Computed values

rhombohedral GaInO$_3$ in R3c by MACE-MPA-0+D3(BJ) (machine-learned potential) → arithmetic mean of the Voigt and Reuss shear moduli 74.80 GPa, Young's modulus E in the Hill approximation 195.8 GPa, C11 308.6 GPa, C12 151.4 GPa, C13 103.0 GPa, C33 235.2 GPa
(001) tetragonal Al$_2$Ti surface in I4$_1$/amd, 12.1 Å film by DFT-PBE → density of states at the Fermi energy 0.397 states/eV per atom
TiAg3 in Pm-3m, (111) surface, 4.7 Å film by DFT-PBEsol → net magnetization 0.3 μ_B/atom
(010) monoclinic GaInPAs surface in Cm, 4.1 Å film by DFT-PBE → ionisation energy 5.5 eV
ZrGeO4 in I-4m2, (100) surface, 7.7 Å film by optB86b-vdW → ionisation energy 6.8 eV
KAgTe in P4/nmm, (100) surface, 14.2 Å film by PBE+D3(BJ) → ionisation energy 3.2 eV
monoclinic GaAl$_2$B$_3$P$_6$ in Cm by DFT-PBE → average high-frequency dielectric constant 9.950, isotropically averaged refractive index n(λ → ∞) 3.154
TiMoN2O2 in C2/m, (001) surface, 18.9 Å film by optB88-vdW → ionisation energy 6.5 eV
orthorhombic Al$_2$In$_3$P$_5$ in Imm2 by DFT (LDA) → ΔH$_f$ -0.4 eV atom⁻¹
orthorhombic PdPtGe$_2$ in Pmc2$_1$ by optB88-vdW → DOS within ~0.2 eV of E$_F$ 0.246 states/eV per atom
(11$\bar{2}$0) hcp elemental rhodium surface in P6$_3$/mmc, 8.2 Å film by DFT (LDA) → DOS within ~0.2 eV of E$_F$ 1.650 states/eV per atom
monoclinic PtHfS$_4$ in P2/m, 2D form, 3 layers by PBE+D3(BJ) → ionisation energy 6.0 eV